Within MACE-MPA-0 (machine-learned potential), Ti₂N (10-11) (No. 162) (9.7 Å thick film) is found to have a γ_surf of 2.22 J/m^2.
Ti₄MoC₄ (001) (No. 87) (4.3 Å thick film) was studied in r2SCAN+SOC, where its γ_surf equals 1.81 J/m^2.
Within SCAN+rVV10, the (100) surface of Cs2PtHgBr6 (I4/mmm) (15.6 Å film) (remark: doubtful: it includes the strain energy of another functional's geometry) is found to have a γ_surf of 0.23 J/m^2.
Within PET-OMAD-S (machine-learned potential), SnGe₄S₃Te₂ (11-20) (No. 160) (4.0 Å thick film) is found to have a γ_surf of 0.22 J/m^2.